Calculated properties

1. rhombohedral CGaHf2 (No. 166), -1.5% uniaxial strain along [11-20]: DFT-LDA density of states within about 0.2 eV of the Fermi energy 0.290 states/eV per atom, average v_F 6.115 10⁵ m/s